Simulation summary

A (001)-oriented surface of tetragonal WCr2 (I4/mmm) (4.4 Å film) was studied in SCAN+rVV10, where its computed VBM–CBM gap equals 0.0 eV.

Within DD-r2SCANH, orthorhombic Ba2Sr2Se3Te (Pmmm) is found to have a computed VBM–CBM gap of 3.2 eV.